First-principles data

crystal	space group	system	method	result
ordered GeS<sub>0.25</sub>Se<sub>0.75</sub>	#26	ε_[100] = -1%, uniaxial	rev-vdW-DF2	maximum distance from Se to its first-shell neighbors 2.608 Å; average transverse strain 0.474 %
ordered PdSe<sub>1.5</sub>S<sub>0.5</sub>	#4	-1.5% biaxial strain parallel to (001)	rev-vdW-DF2	maximum distance from Se to its first-shell neighbors 2.475 Å; lattice strain perpendicular to the (001) planes 4.181 %
KCu2VSe4	Ama2	-1% biaxial strain in the (100) plane	GGA-PBE	maximum distance from Se to its first-shell neighbors 2.424 Å; lattice strain perpendicular to the (100) planes 0.748 %
ordered Sr<sub>0.75</sub>Ca<sub>0.25</sub>Se	#65	-0.8% biaxial strain parallel to (001)	GGA-PBE	maximum distance from Se to its first-shell neighbors 3.158 Å; lattice strain perpendicular to the (001) planes 0.527 %
GeSc2Se2Te2	Imm2	-1.2% uniaxial strain along [001]	GGA-PBE	maximum distance from Se to its first-shell neighbors 2.903 Å; average transverse strain 0.126 %
GeSc<sub>2</sub>SeTe<sub>3</sub>	#44	ε_[001] = +3%, uniaxial	GGA-PBEsol	maximum distance from Se to its first-shell neighbors 2.859 Å; average transverse strain -0.269 %
SbGaSe2Te	Cm	-1.5% biaxial strain in the (100) plane	PBE+D3(BJ)	maximum distance from Se to its first-shell neighbors 2.929 Å; lattice strain perpendicular to the (100) planes 1.732 %
Tl<sub>2</sub>BiSbSe<sub>4</sub>	#12	-1% biaxial strain parallel to (010)	GGA-PBEsol	maximum distance from Se to its first-shell neighbors 3.177 Å; lattice strain perpendicular to the (010) planes 0.705 %
CuInSe2	Pmn21	+1% biaxial strain in the (010) plane	GGA-PBE	maximum distance from Se to its first-shell neighbors 2.719 Å; lattice strain perpendicular to the (010) planes -0.800 %
Mg<sub>2</sub>Zn<sub>2</sub>SeTe<sub>3</sub>	#6	+3% biaxial strain parallel to (001)	GGA-PBEsol	maximum distance from Se to its first-shell neighbors 2.630 Å; lattice strain perpendicular to the (001) planes -2.089 %
SbVSe<sub>2</sub>Te<sub>2</sub>	#10	-1% biaxial strain parallel to (100)	GGA-PBEsol	maximum distance from Se to its first-shell neighbors 2.756 Å; lattice strain perpendicular to the (100) planes 1.445 %
MoSeTe	Pm	-0.8% biaxial strain in the (001) plane	rev-vdW-DF2	maximum distance from Se to its first-shell neighbors 2.560 Å; lattice strain perpendicular to the (001) planes 0.403 %
WMoSe2Te2	P21/m	-0.8% biaxial strain in the (001) plane	PBE+D3(BJ)	maximum distance from Se to its first-shell neighbors 2.656 Å; lattice strain perpendicular to the (001) planes 1.044 %
NbW3S7Se	Pm	-1% uniaxial strain along [100]	PBE+D3(BJ)	maximum distance from Se to its first-shell neighbors 2.534 Å; average transverse strain 0.167 %
Hf<sub>2</sub>ZrSe<sub>5</sub>Te	#8	+3% biaxial strain parallel to (100)	PBE+D3(BJ)	maximum distance from Se to its first-shell neighbors 2.720 Å; lattice strain perpendicular to the (100) planes -2.466 %
HfSnS<sub>2</sub>Se<sub>2</sub>	#6	at 2 gigapascals	PBE+D3(BJ)	maximum distance from Se to its first-shell neighbors 2.705 Å; volume change -5.288 %
ordered GeS<sub>0.5</sub>Se<sub>1.5</sub>	#5	-1.2% biaxial strain parallel to (001)	r²SCAN	maximum distance from Se to its first-shell neighbors 2.370 Å; lattice strain perpendicular to the (001) planes 1.227 %
Cd<sub>3</sub>Zn<sub>2</sub>S<sub>3</sub>Se<sub>2</sub>	#8	ε_[001] = +0.75%, uniaxial	r²SCAN	maximum distance from Se to its first-shell neighbors 2.660 Å; average transverse strain -0.218 %
CsAuSe	#63	+2.25% biaxial strain parallel to (001)	GGA-PBEsol	maximum distance from Se to its first-shell neighbors 2.423 Å; lattice strain perpendicular to the (001) planes -1.572 %
HfPtSe4	C2/m	+1.2% biaxial strain in the (100) plane	PBE+D3(BJ)	maximum distance from Se to its first-shell neighbors 2.678 Å; lattice strain perpendicular to the (100) planes -1.197 %
BiSb<sub>3</sub>Se<sub>2</sub>Te<sub>4</sub>	#44	at 0.5 gigapascals	r²SCAN	maximum distance from Se to its first-shell neighbors 3.183 Å; volume change -1.327 %
ordered WS<sub>1.25</sub>Se<sub>0.75</sub>	#6	-0.5% biaxial strain parallel to (001)	PBE+D3(BJ)	maximum distance from Se to its first-shell neighbors 2.527 Å; lattice strain perpendicular to the (001) planes 0.175 %
MoSSe	#8	at 2 gigapascals	PBE+D3(BJ)	maximum distance from Se to its first-shell neighbors 2.522 Å; volume change -3.456 %
SnTiO<sub>2</sub>Se	#25	at 20 gigapascals	GGA-PBEsol	maximum distance from Se to its first-shell neighbors 2.704 Å; volume change -19.94 %